Simulation summary

formula	symmetry	system	functional	remark	result
clean α-Al2O3(0001)	-	C atom (bonded to 3 H and C; one of 4 alike) of intact adsorbed SiH2(NEt2)2, coverage 0.73 × 10¹⁴ cm⁻²	r2SCAN on r2SCAN+rVV10 geometries	partly dissociated, with a bond stretched by over 18%	Bader atomic charge q(C) in the electronic ground state -0.02 e; q_Bader(C) with the core hole (hole charge included) -1.09 e; extra electrons in the adsorbate's Bader volumes with the core hole relative to the ground state (overestimate of charge transfer) 0.09; range (max − min) of C 1s shifts over like atoms in the initial-state approximation 0.27 eV
gaseous bis(1-dimethylamino-2-methyl-2-propoxo)germanium (Ge(dmamp)2)	-	C atom (bonded to 3 H and N; the lower in binding energy of 2 such; one of 2 alike), free molecule	r2SCAN on r2SCAN+rVV10 geometries	-	Bader atomic charge q(C) in the electronic ground state 0.38 e; q_Bader(C) with the core hole (hole charge included) -0.76 e; range (max − min) of C 1s shifts over like atoms in the initial-state approximation 0.19 eV
(101)-oriented α-cristobalite SiO2 with a single-silanol surface concentration of 4.9 × 10¹⁴ cm⁻²	-	C atom (in C7H11NZr; bonded to H, 2 C and Zr; one of 5 alike) of the adsorbed product of the step O-Zr(C5H5)(NMe2)2* + H → O-Zr(C5H5)(NMe2)* + HNMe2 (earlier: ZrCp(NMe2)3 binds at O-H and loses NMe2 as HNMe2), coverage 0.61 × 10¹⁴ cm⁻²	r2SCAN on r2SCAN+rVV10 geometries	the product may have lower forms	Bader atomic charge q(C) in the electronic ground state -0.18 e; q_Bader(C) with the core hole (hole charge included) -1.27 e; extra electrons in the adsorbate's Bader volumes with the core hole relative to the ground state (overestimate of charge transfer) 0.14; range (max − min) of C 1s shifts over like atoms in the initial-state approximation 0.17 eV
HfO2(-111) (monoclinic, clean surface)	-	C atom (bonded to 2 H, C and Zn) of intact adsorbed ZnEt2, coverage 0.76 × 10¹⁴ cm⁻²	r2SCAN on r2SCAN+rVV10 geometries	-	Bader atomic charge q(C) in the electronic ground state -0.31 e; q_Bader(C) with the core hole (hole charge included) -1.15 e; extra electrons in the adsorbate's Bader volumes with the core hole relative to the ground state (overestimate of charge transfer) 0.18
bare, unpassivated (110) RuAl	-	C atom (in C11H22HfN3; bonded to 2 C and Hf, and to Al and Ru of the surface) of reacted HfCp(NMe2)3 (split into C11H22HfN3 (on Al and Ru) and H (on Ru)), coverage 1.00 × 10¹⁴ cm⁻²	r2SCAN on r2SCAN+rVV10 geometries	other products may be lower	Bader atomic charge q(C) in the electronic ground state -0.57 e; q_Bader(C) with the core hole (hole charge included) -1.26 e; extra electrons in the adsorbate's Bader volumes with the core hole relative to the ground state (overestimate of charge transfer) 0.85
Ru(0001), with a quarter layer of O in hcp hollows (2×2)	-	C atom (bonded to H and 2 C) of intact adsorbed Pt(MeCp)Me3, coverage 0.99 per nm²	r2SCAN on r2SCAN+rVV10 geometries	partly dissociated, with a bond stretched by over 18%	Bader atomic charge q(C) in the electronic ground state -0.02 e; q_Bader(C) with the core hole (hole charge included) -1.23 e; extra electrons in the adsorbate's Bader volumes with the core hole relative to the ground state (overestimate of charge transfer) 0.66
CoSi2(111) (bare, Si-Co-Si termination)	-	C atom (bonded to 3 H and N; one of 2 alike) of intact adsorbed HNMe2, coverage 0.91 × 10¹⁴ cm⁻²	r2SCAN on r2SCAN+rVV10 geometries	-	Bader atomic charge q(C) in the electronic ground state 0.23 e; q_Bader(C) with the core hole (hole charge included) -0.81 e; extra electrons in the adsorbate's Bader volumes with the core hole relative to the ground state (overestimate of charge transfer) 0.33
Cl/Si(100)-(2×1) (1 ML, one Cl per dimer atom)	-	C atom (in C4H12HfO4; bonded to 3 H and O; one of 4 alike) of reacted Hf(OMe)4 (turned into C4H12Cl2HfO4 (with Cl2 from the slab, on Si)), coverage 0.85 × 10¹⁴ cm⁻²	r2SCAN on r2SCAN+rVV10 geometries	other products may be lower	Bader atomic charge q(C) in the electronic ground state 0.54 e; q_Bader(C) with the core hole (hole charge included) -0.51 e; extra electrons in the adsorbate's Bader volumes with the core hole relative to the ground state (overestimate of charge transfer) 0.15; range (max − min) of C 1s shifts over like atoms in the initial-state approximation 0.53 eV
clean W(110)	-	C atom (in C8H8O2Ru; bonded to H, 2 C and Ru; one of 4 alike) of reacted tricarbonyl(1,3-cyclohexadiene)ruthenium (split into C8H8O2Ru (on W) and CO (on W)), coverage 0.88 × 10¹⁴ cm⁻²	r2SCAN on r2SCAN+rVV10 geometries	other products may be lower	Bader atomic charge q(C) in the electronic ground state -0.05 e; q_Bader(C) with the core hole (hole charge included) -1.21 e; extra electrons in the adsorbate's Bader volumes with the core hole relative to the ground state (overestimate of charge transfer) 0.90; range (max − min) of C 1s shifts over like atoms in the initial-state approximation 0.34 eV
clean C54-TiSi2(001)	-	C atom (bonded to 3 F and C; C-F 1.34 to 1.35 Å, C-C 1.52 Å) of intact adsorbed hexafluoroacetylacetone (enol), coverage 0.64 × 10¹⁴ cm⁻²	r2SCAN on r2SCAN+rVV10 geometries	the thin slab distorts; the surface is metastable, as it has a lower form	Bader atomic charge q(C) in the electronic ground state 1.83 e; q_Bader(C) with the core hole (hole charge included) 0.79 e; extra electrons in the adsorbate's Bader volumes with the core hole relative to the ground state (overestimate of charge transfer) 0.62
tungstenite (tungsten disulfide)	P63/mmc	C substitutional on S neighboring the W vacancy, 2H polytype, at the measured lattice, charge 0, atom: C with 3 S at 1.79 to 1.81 Å and 2 W at 2.21 to 2.62 Å, part of the defect	r2SCAN	-	ground-state q_Bader(C) -0.57 e
ZrO2(-111) (monoclinic, clean surface)	-	C atom (bonded to 3 H and N; one of 5 alike) of intact adsorbed HfCp(NMe2)3, coverage 0.75 × 10¹⁴ cm⁻²	r2SCAN on r2SCAN+rVV10 geometries	-	Bader atomic charge q(C) in the electronic ground state 0.32 e; q_Bader(C) with the core hole (hole charge included) -0.78 e; extra electrons in the adsorbate's Bader volumes with the core hole relative to the ground state (overestimate of charge transfer) 0.16; range (max − min) of C 1s shifts over like atoms in the initial-state approximation 0.54 eV
β-Si3N4(0001) with 6.0 NH2 and 6.0 NH per nm²	-	C atom (in C5H13O2Si; bonded to 3 H and C) of the adsorbed product of the step N-H* + Si(nPr)(OMe)3 → N-Si(nPr)(OMe)2* + MeOH, coverage 0.67 per nm²	r2SCAN on r2SCAN+rVV10 geometries	the product may have lower forms	Bader atomic charge q(C) in the electronic ground state -0.01 e; q_Bader(C) with the core hole (hole charge included) -1.10 e; extra electrons in the adsorbate's Bader volumes with the core hole relative to the ground state (overestimate of charge transfer) 0.06
bare Mo(110)	-	C atom (bonded to H, O and 2 C) of intact adsorbed iPrOH, coverage 0.89 per nm²	r2SCAN on r2SCAN+rVV10 geometries	-	Bader atomic charge q(C) in the electronic ground state 0.38 e; q_Bader(C) with the core hole (hole charge included) -0.67 e; extra electrons in the adsorbate's Bader volumes with the core hole relative to the ground state (overestimate of charge transfer) 0.53
AlN(10-10) with one NH2 on each surface Al atom and one H on each surface N atom	-	C atom (in C4H10AlO; bonded to H, O and 2 C) of the adsorbed product of the step N-H* + AlMe2(OiPr) → N-AlMe(OiPr)* + CH4, coverage 1.08 × 10¹⁴ cm⁻²	r2SCAN on r2SCAN+rVV10 geometries	the product may have lower forms	Bader atomic charge q(C) in the electronic ground state 0.58 e; q_Bader(C) with the core hole (hole charge included) -0.53 e; extra electrons in the adsorbate's Bader volumes with the core hole relative to the ground state (overestimate of charge transfer) 0.11
clean Co(0001)	-	C atom (in C2H6N; bonded to 3 H and N; one of 2 alike) of the adsorbed product of the step SiMe3* → SiMe2* + Me* (earlier: SiMe3(NMe2) dissociates at its bond to NMe2), coverage 1.19 × 10¹⁴ cm⁻²	r2SCAN on r2SCAN+rVV10 geometries	the product may have lower forms	Bader atomic charge q(C) in the electronic ground state 0.38 e; q_Bader(C) with the core hole (hole charge included) -0.77 e; extra electrons in the adsorbate's Bader volumes with the core hole relative to the ground state (overestimate of charge transfer) 0.60
Ir(111)-(2×2)-O (θ = 1/4, fcc sites)	-	C atom (in CH3; bonded to 3 H, and to O of the surface) of reacted AlMe2(OiPr) (split into C4H10AlO (on Ir and O) and CH3 (on O)), coverage 0.98 × 10¹⁴ cm⁻²	r2SCAN on r2SCAN+rVV10 geometries	other products may be lower	Bader atomic charge q(C) in the electronic ground state 0.47 e; q_Bader(C) with the core hole (hole charge included) -0.60 e; extra electrons in the adsorbate's Bader volumes with the core hole relative to the ground state (overestimate of charge transfer) 0.83
gaseous 2,2,6,6-tetramethyl-3,5-heptanedione (enol) (Hthd)	-	C atom (bonded to H and 2 C), free molecule	r2SCAN on r2SCAN+rVV10 geometries	-	Bader atomic charge q(C) in the electronic ground state -0.06 e; q_Bader(C) with the core hole (hole charge included) -1.27 e
bare bixbyite In2O3(111)	-	C atom (in C3H9Si; bonded to 3 H and Si; C-Si 1.88 Å) of the adsorbed product of the step SiMe3(NMe2) → SiMe3* + NMe2*, coverage 0.56 per nm²	r2SCAN on r2SCAN+rVV10 geometries	the product may have lower forms	Bader atomic charge q(C) in the electronic ground state -0.76 e; q_Bader(C) with the core hole (hole charge included) -1.39 e; extra electrons in the adsorbate's Bader volumes with the core hole relative to the ground state (overestimate of charge transfer) 0.10
gaseous tris(N,N'-diisopropylformamidinato)indium (In(iPr-fmd)3)	-	C atom (bonded to H and 2 N; one of 3 alike), free molecule	r2SCAN on r2SCAN+rVV10 geometries	-	Bader atomic charge q(C) in the electronic ground state 1.24 e; q_Bader(C) with the core hole (hole charge included) -0.18 e
gaseous (bis(trimethylsilyl)amido)diethylindium (InEt2(hmds))	-	C atom (bonded to 3 H and C; one of 2 alike), isolated molecule	r2SCAN on r2SCAN+rVV10 geometries	-	Bader atomic charge q(C) in the electronic ground state 0.04 e; q_Bader(C) with the core hole (hole charge included) -1.10 e
4H-SiC	P63mc	Mg on Si's site next to interstitial H, 4H polytype, charge -1, on the Si site with 4 C at 1.88 to 1.89 Å	r2SCAN	-	net Bader charge of one carbon atom located 1.8 Å from the centre of the defect -2.04 e; net Bader charge of one carbon atom located 2.0 Å from the centre of the defect -2.74 e; average Bader charge of 2 C atoms 2.4 Å from the defect center -2.77 e; average Bader charge of 2 Si atoms 2.8 Å from the defect center 2.74 e; net Bader charge of one silicon atom located 2.9 Å from the centre of the defect 2.75 e; net Bader charge of one silicon atom located 3.0 Å from the centre of the defect 2.73 e
vanadium	Im-3m	C interstitial migration, rate-limiting transition state for 3D diffusion, C adjacent to 8 V	r2SCAN	run without spin, though r2SCAN would give the crystal moments	partial charge on carbon from Bader analysis -1.76 e; QTAIM atomic basin volume of C 10.9 Å^3
gaseous tris(tert-butoxy)(hydroxy)silane (Si(OH)(OtBu)3)	-	C atom (bonded to 3 H and C; one of 9 alike), free molecule	r2SCAN on r2SCAN+rVV10 geometries	-	Bader atomic charge q(C) in the electronic ground state 0.00 e; q_Bader(C) with the core hole (hole charge included) -1.14 e; range (max − min) of C 1s shifts over like atoms in the initial-state approximation 0.14 eV
bare anatase TiO2(101)	-	C atom (bonded to H and 2 O) of intact adsorbed HCOOH, coverage 0.86 per nm²	r2SCAN on r2SCAN+rVV10 geometries	less sure, as electrons probably drifted into a level that the hole pulls down	q_Bader(C) with the core hole (hole charge included) 0.58 e; extra electrons in the adsorbate's Bader volumes with the core hole relative to the ground state (overestimate of charge transfer) 0.27
gaseous (tert-butyl)tris(dimethylamido)tin (Sn(tBu)(NMe2)3)	-	C atom (bonded to 3 H and C; one of 3 alike), isolated molecule	r2SCAN on r2SCAN+rVV10 geometries	-	Bader atomic charge q(C) in the electronic ground state 0.06 e; q_Bader(C) with the core hole (hole charge included) -1.07 e; range (max − min) of C 1s shifts over like atoms in the initial-state approximation 0.09 eV
clean Rh(111)	-	C atom (bonded to 3 H and C; 6.5 Å above the adsorbate-free surface's top heavy atom) of intact adsorbed Si(OEt)4, coverage 1.01 × 10¹⁴ cm⁻²	r2SCAN on r2SCAN+rVV10 geometries	the hole is probably overscreened in this small cell; a charge-transfer final state, so the main line may lie higher	q_Bader(C) with the core hole (hole charge included) -1.21 e; extra electrons in the adsorbate's Bader volumes with the core hole relative to the ground state (overestimate of charge transfer) 0.75
TiN(111) with a complete O monolayer at the would-be N positions and 1/3 ML of H bound to O	-	C atom (bonded to 2 H, C and Ga; one of 3 alike) of intact adsorbed GaEt3, coverage 1.08 × 10¹⁴ cm⁻²	r2SCAN on r2SCAN+rVV10 geometries	an idealized termination; the hole is probably overscreened in this small cell	q_Bader(C) with the core hole (hole charge included) -1.14 e; extra electrons in the adsorbate's Bader volumes with the core hole relative to the ground state (overestimate of charge transfer) 0.22